Calculated properties

At the r²SCAN level, Nowotny–Juza LiCdP shows a volume of 18.9 Å³ per atom.

At the r²SCAN+U level, antimony pentoxide (Sb2O5) (C2/c) (ISPIN = 1) shows a density of 6.65 g/cm³. When Sb2O5 (C2/c) is measured, the density is 6.7 g/cm³.

According to r²SCAN+rVV10, Ca3Y4Te5Br8 (C2/m) has a calculated excess of a free layer's least direct gap over its band gap of 0.00 eV, a depth of a free layer's highest filled level below the vacuum's of 5.49 eV, a step in the vacuum level across a free layer of 0.00 eV, a calculated excess of a free layer's band gap over the crystal's of 0.05 eV and a net moment of a free layer of 0 μB per nm².

According to PBE, Pu2MgRu (I4/mmm) has a magnetic moment of 0.00 μB per atom.

According to DD-RSH-CAM with spin-orbit coupling, Ra2CaI6 (P-62m) has a calculated excess of the least direct gap over the band gap by DD-RSH-CAM of 0.00 eV.

According to r²SCAN+rVV10, Na4Fe2ZnAs4 (I-42m) has a magnetic moment of 0.00 μB per atom.

At the r²SCAN level, GdZr4C4N (P4/nmm) shows a shear modulus of 154 GPa and a Young's modulus of 371 GPa.

At the r²SCAN+rVV10 level, InSiSe3 (R-3) shows a formation energy of -0.62 eV per atom.

According to r²SCAN+rVV10, YCF (C2/m) has a volume of 13.9 Å³ per atom.

According to PBE, Cs3K3Pd2Pt (P-62m) has a volume of 39.8 Å³ per atom.

At the r²SCAN+rVV10 level, CsCoCl4 (P-1) shows a magnetic moment of 0.00 μB per atom.

At the r²SCAN+U level, MnFeO3 (C2/m) shows a formation energy of -1.80 eV per atom.

At the r²SCAN level, HoAuCd (P-62m) shows a density of 11.83 g/cm³, an energy above competing phases of -33 meV/atom and a states at Fermi level of 0.57 per eV per atom.

At the r²SCAN+U level, RbCuFeF7 (P21/c) shows a formation energy of -2.38 eV per atom.

According to HSE06, KTlI2 (R-3m) has a calculated least direct gap of 3.80 eV.

At the r²SCAN level, KCoFeS2 (C222) shows a magnetic moment of 0.00 μB per atom.